Simulation summary

[r2SCAN+rVV10] otherwise H-covered 4H-SiC(11-20), reaction SiH4(g) → SiH3* + H* (dissociative adsorption; SiH3 goes to the C atom and H to the Si atom) at two bonded surface atoms (bare Si and bare C), 1.07 nm² cell: ZPE correction to the activation barrier, relative to the adsorbed state = 0.01 eV, zero-point vibrational contribution to the energy of the activated complex, relative to the separated reactants = 0.08 eV, ZPE shift of the initial-state adsorption energy (before reaction) = 0.06 eV, difference in zero-point energy between the product and the separated reactants (product minus reactants) = 0.15 eV
[PBEsol ΔSCF on r2SCAN+rVV10 geometries] hydroxylated α-Al2O3(0001) (15.3 bridging OH/nm²), C atom (in C5HF6O2, which has no bond to the surface; bonded to O and 2 C; one of 2 alike) of reacted hexafluoroacetylacetone (enol) (split into C5HF6O2 (with no bond to the surface) and H (on O)), θ = 0.73 nm⁻² (remark: its lab check passed, but had no case like this; other products may be lower; less sure, as electrons probably drifted into a level that the hole pulls down): C 1s BE (vs. E_vac of the adsorbate-free surface, one-point calibration to experiment) = 291.52 eV
[r2SCAN-D4//ωB97X-D3(BJ)] reaction Ir(C2H4)(CO)(g) + e⁻ → Ir(C2H4)⁺(g) + CO(g) + 2e⁻ (remark: not checked against measurements): thermochemical threshold at 0 K = 10.27 eV
[HSE06 on r2SCAN geometries] amorphous InGaZnO4 generated with a cooling rate of 270 K/ps, O atom (bonded to 2 In and 2 Ga; 3.30 Å from the defect) at an O vacancy holding one H (charge -1; as H on metal; the missing O was bonded to 2 In and 1 Zn; nearest metals In at 1.9 Å, In at 2.0 Å, In at 2.6 Å, Ga at 3.2 Å and Ga at 3.3 Å) (remark: such values missed their lab check; a learned potential made the glass; metals trap two of the electrons, and in HSE06 such forms are almost never as stable as charge +1; includes a lasting rearrangement of the glass): C_Q (e²qQ/h) of ¹⁷O = 3.43 MHz
[scalar-relativistic LDA] isolated neutral Ne–Fe atom pair, lowest electronic state found, relative to the separated-atom limit (remark: not checked against measurements): E_int at R = 2.8 Å = -0.024 eV
[RPBE] TiSi2 (Fddd, #70), C54 cell with b < a < c, [011] tension with full relaxation of lateral and shear stresses (remark: the same calculation in r2SCAN missed its lab check; in r2SCAN an instability sets in before the peak): tensile σ_ideal (first true-stress peak) = 24.9 GPa
[RPBE//r2SCAN+rVV10] rutile TiO2(110) slab chlorinated to 2.6 terminal Cl and 2.6 bridging Cl per square nanometer, etch step *TiCl2 + HCl(g) → *TiCl2-Cl + H (on 1 O) (HCl splitting its H-Cl bond), site with one Ti initially coordinated to four O (1.83, 1.84, 1.96, 2.01 Å) and two Cl (2.47, 2.50 Å), 1.15 nm² surface cell (remark: not checked against measurements; includes the strain of a crowded layer; other bonds change too; sensitive to the slab's thickness; the product isn't quite the equation's): reaction energy from the separated reactants to the product = 0.76 eV
[ωB97X-D3(BJ)] pre-reaction complex of the gas-phase reaction Si(OCH3)3(CH2CH2CH3) + Si(O)(OSiH3)3 → Si(OCH3)3(CHCH2CH3) + Si(OH)(OSiH3)3, doublet; second reactant: a molecular model of a non-bridging oxygen, which is an Si-O radical; surface modeled: silica: length of the C–H bond that is cleaved in the reaction = 1.10 Å, Mayer bond order (MBO) of the C–H bond cleaved during the reaction = 0.89, O–H distance (bond formed in the reaction) = 2.82 Å, Mayer bond order of the new O–H bond made by the reaction = 0.00
[rev-vdW-DF2] reaction Mo(cyclo[CCHCHCHCH])(Cp)* → Mo(Cp)* + cyclo[CCHCHCHCH]* on Si-terminated tetragonal MoSi2(112): length of the breaking Mo-C bond in the transition state = 3.17 Å, ν_imag of the transition state (magnitude, slab frozen) = 93 cm^-1, total net Bader charge of the adsorbed species in the TS geometry = -0.63 e, ΔZPE‡ (forward) = -0.01 eV
[r2SCAN-D4/SMD//B3LYP-D4] aqueous Y-O scission with H2O2 as the etching species (no O-O cleavage, YCl2(H2O)-OY(OH)2(H2O) cluster for Y2O3), 1 M etchant, 3 more waters treated explicitly, bond from the metal to the incoming group forms first (remark: this method missed its lab check; the metal has fewer neighbors than in many solids, so may react far more easily than its film; the metal may hold too few waters; ωB97M-V's barriers on metals are below measured ones; forms with a further bridge, which can be much lower, were left out): Δ‡G at 25 °C (greatest increase from the reactants or any preceding local minimum) = 38.1 kJ/mol, log10 k (Eyring, per bond, k in s⁻¹, 25 °C, 1 M etchant) = 6.1
[PBE0-D3(BJ)//ωB97X-D3(BJ)] electron-impact dissociative attachment of N2O gas forming N2 and O⁻, parent molecule: nitrous oxide (remark: not checked against measurements): thermochemical threshold at 0 K = 0.66 eV
[HSE06 hybrid DFT] Al substituting for Ti in a stack of amorphous HfO2 sandwiched between Ti3AlC(001) electrodes, electrode surface layer at interface 1, site coordination 4 Al + 1 C + 1 O, 7.2×10¹³/cm² (remark: one site in one model; run without spin): Bader charge on Al = 1.46 e
[PBEsol + Boltzmann transport with a constant mean free path] Ta4N5 (I4/m, #87), at the r2SCAN equilibrium geometry (remark: the same calculation in r2SCAN missed its lab check; so anisotropic that a polycrystal's value can lie far from the mean): effective carrier density derived from the magnitude of the averaged Hall coefficient at 295 K = 1.15 ×10²² cm⁻³
[HSE06 on r2SCAN geometries] amorphous Ga-Zn oxide (Ga:Zn = 2:1), O atom (bonded to 2 Ga and 1 Zn; 2.78 Å from the defect) at interstitial H (charge -1; as H on metal; nearest metals Zn at 1.7 Å, Zn at 1.8 Å, Zn at 1.9 Å, Ga at 3.1 Å and Ga at 3.5 Å) (remark: such values missed their lab check; a learned potential made the glass; usually not the lowest form at this charge; includes a lasting rearrangement of the glass): C_Q (e²qQ/h) of ¹⁷O = 5.82 MHz
[r2SCAN meta-GGA] Al3Sc (Pm-3m, #221), isolated [110] wire in vacuum, 0.78 nm in diameter,, wire stoichiometry Al12Sc4, 16 atoms in the 1D unit cell: proportion of bulk bonds up to 3.47 Å long missing from the unrelaxed as-cut structure = 33 %, fraction of atoms with CN < CN_bulk in the ideal bulk-truncated structure = 88 %
[r2SCAN meta-GGA] non-crystalline In–Ga–Zn oxide with [In]:[Ga]:[Zn] = 2:1:2, Ga atom (bonded to 5 O; 3.52 Å from the defect) at an O vacancy holding one H (charge -1; as H on metal; the missing O was bonded to 1 In, 1 Ga and 1 Zn; nearest metals Ga at 1.9 Å, Zn at 1.9 Å, In at 2.2 Å, In at 3.5 Å and Ga at 3.5 Å) (remark: not checked against measurements; a learned potential made the glass; it may ionize in a larger cell; metals trap two of the electrons, and in HSE06 such forms are almost never as stable as charge +1; without the cell's charged background, about 0.2 eV higher per unit of positive charge; with the core hole its sign may differ): initial-state Ga 1s core-level shift (CLS) from the mean Ga binding energy in the defect-free film = 0.11 eV, Ga 1s binding energy shift in the initial-state approximation, relative to the same atom without the defect = -0.09 eV
[PW6B95-D3(BJ)//ωB97X-D3(BJ)] gas-phase ligand exchange between SiCl(CH3)3 and SiH2Cl2 to form SiCl2(CH3)2 and SiH2ClCH3 (remark: not checked against measurements): enthalpy of reaction at 298 K = -12.7 kJ/mol
[HSE06 on r2SCAN geometries] non-crystalline In–Ga–Zn oxide with [In]:[Ga]:[Zn] = 3:1:1, Zn atom (bonded to 4 O; 3.46 Å from the defect) at an O vacancy holding two H (charge 0; as two H on metals; the missing O was bonded to 1 In and 3 Zn; nearest metals Zn at 1.9 Å, Zn at 2.1 Å, In at 2.1 Å, Zn at 2.8 Å and Zn at 3.3 Å) (remark: such values missed their lab check; a learned potential made the glass): ⁶⁷Zn quadrupolar coupling constant C_Q = 46.3 MHz
[DFT (PBEsol)] Si at the coincidence-site-lattice (CSL) interface of Cu(111) and trigonal Ta2N(0001) with Ta termination, one solute atom per 0.72 nm², with Ta2N strained -1.2% and -1.2% to fit a 13:9 surface-cell match at 13.9° rotation (remark: not checked against measurements; an idealized interface, with no sites tried inside the Ta2N): impurity segregation energy from substitutional solution in bulk copper, energetically most favourable site (negative if bound) = -0.40 eV
[r2SCAN meta-GGA] lutetium-doped wurtzite GaN (41.7% of cation sites), stress-free, one Ga28Lu20N48 SQS, homogeneous ferroelectric reversal along the path through the layered-hexagonal nonpolar reference (remark: the same calculation in r2SCAN+rVV10 missed its lab check; real films switch at far lower fields): forward intrinsic coercive field (maximum-slope estimate from the switching path) = 17.9 MV/cm, Ec (intrinsic, max. path slope, backward) = 19.6 MV/cm
[LAK] LuPdIn (P-62m, #189) (remark: not checked against measurements): SF, summed over both spins = 19.7 Å⁻², average Fermi velocity = 5.54 ×10⁵ m/s, DOS at EF = 0.629 states/(eV atom)
[optB88-vdW//rev-vdW-DF2] dissociation of SiI3N(C(CH3)(NCH3))(CH3)* into SiI2N(C(CH3)(NCH3))(CH3)* and I* on Ni-terminated δ-Ni2Si(100) (cell axes b < a < c) (remark: the same calculation in rev-vdW-DF2 missed its lab check; a lower, chelated state may have been missed): reaction barrier measured from the adsorbed reactant = 0.18 eV
[HSE06 (partly with r2SCAN force constants) + T-matrix and Boltzmann transport] periclase (MgO), N substituting for O (NO), 1 × 10²⁰ cm⁻³ neutral defects, each with 1 unpaired spin, at 300 K within the RTA (remark: the same calculation in r2SCAN missed its lab check; leaves out scattering by the defect's spin or reorientation; the change in the bonds probably reaches beyond the atoms calculated): frequency below which phonons carry 50% of the heat = 6.2 THz, mean free path below which phonons carry 50% of the heat = 29 nm
[HSE06 ΔSCF] Si3N4/Si(001) interface, Si atom (bonded to 1 H at 1.48 Å and 3 Si at 2.31 to 2.33 Å; bonded to the added H; 5.4 Å into the Si from the interface) at a Si vacancy with added 2 H (charge 0; 4.3 Å into the Si from the interface) in a stack (remark: atoms' shifts narrowly missed their lab check; one small model of the interface; the frozen core made Si's shifts 12% too large in test molecules): Si 2p core-level shift relative to the mean binding energy inside defect-free Si = -0.16 eV
[r2SCAN+rVV10] SrTiO3 perovskite with 2 Y on Sr sites and 1 strontium vacancy per 4 f.u., lowest-energy configuration found, zero stress, space group Pm (remark: not checked against measurements): effective number of nearest neighbors around Sr = 8.7, max. Sr displacement from ideal site = 0.10 Å, mean titanium–ligand distance = 1.939 Å, minimum first-shell bond length R_min of Ti = 1.809 Å, effective number of nearest neighbors around Ti = 5.5, max. Ti displacement from ideal site = 0.17 Å
[LC-ωPBE-D3(BJ)/SMD//B3LYP-D4] the aqueous cleavage of the Ge-O bond of Ge(OGeH3)(OH)2-OGeH3 (a cluster model of GeO2) by HF, 3 further explicit waters, etchant at 1 mol/L, associative path (remark: this method missed its lab check): Δ‡G at 25 °C (greatest increase from the reactants or any preceding local minimum) = 46.0 kJ/mol, log10 k (Eyring, per bond, k in s⁻¹, 25 °C, 1 M etchant) = 4.7
[HSE06 ΔSCF on r2SCAN geometries] β-Ga2O3 (C2/m), interstitial Ga, charge +3, on the Ga site with 6 O at 1.94 to 2.08 Å, atom: Ga with 4 O at 1.81 to 1.89 Å and 1 Ga at 2.58 Å, part of the defect (remark: such values missed their lab check, which had only other elements): Ga 2p core-level binding energy shift relative to the average over Ga sites in the perfect crystal = 1.62 eV
[TASK on r2SCAN geometries] InGaZnO4 (R3m) with Hf on 25% of the In sites (3.1×10²¹ cm⁻³), crystal with Ga and Zn in separate layers, periodic array of neutral dopants, at the undoped r2SCAN lattice, no spin-orbit coupling (remark: not checked against measurements): theoretical Eg (undoped host) = 2.669 eV
[transition-state theory on HSE06-D3(BJ)//r2SCAN+rVV10] Si(100)(2×1) saturated with one OH/H pair per dimer (all OH on one side of the row), reaction OH* + aniline → NHPh* + H2O, 1.18 nm² slab cell, gas phase at 10 Pa (remark: r2SCAN+rVV10 missed its lab check on sticking probabilities; with estimated vibrations): base-10 logarithm of the per-site net rate in s⁻¹ at 150 °C, assuming no competing reactions = -11.1, base-10 logarithm of the per-site net rate in s⁻¹ at 250 °C, assuming no competing reactions = -9.3, base-10 logarithm of the per-site net rate in s⁻¹ at 350 °C, assuming no competing reactions = -8.1, base-10 logarithm of the per-site net rate in s⁻¹ at 450 °C, assuming no competing reactions = -7.2
[PBEsol ΔSCF on r2SCAN geometries] 2H-WS2, N-vacancy pair (NS–VS), 2H polytype, at the measured lattice, charge -1, atom: N with 3 W at 1.99 to 2.05 Å, part of the defect (remark: such values missed their lab check): N 1s core-level binding energy shift relative to substitutional N on the S site in charge state -1 = 0.13 eV
[PBEsol with a finer k-mesh on r2SCAN+rVV10 geometries] P4mm PbTiO3(001) ferroelectric capacitor with SrO-terminated SrRuO3(001) top and bottom electrodes in short circuit, 17 cation planes thick, ending in TiO2, cubic perovskite SrRuO3 strained to fit the film, abrupt single-domain model, with Hf in place of all the outermost cations at its top interface, at the top electrode (remark: the same calculation in r2SCAN+rVV10 missed its lab check; sensitive to spin; a band edge is near the Fermi level in r2SCAN+rVV10, so carriers may spill into the film; carriers spilled into the film in r2SCAN+rVV10, so barriers and fields reflect a pinned band edge, not the interface; includes any change in the interface's bonding): n-type SBH difference between polarization states (away from minus toward the electrode) = 0.82 eV
[r2SCAN with HSE06 band edges] zinc-blende CdS (F-43m), B on S's site: (3+/+) CTL above the VBM = 1.33 eV, (3+/+) CTL below the CBM = 0.78 eV, (+/-) CTL above the VBM = 1.75 eV, (+/-) CTL below the CBM = 0.36 eV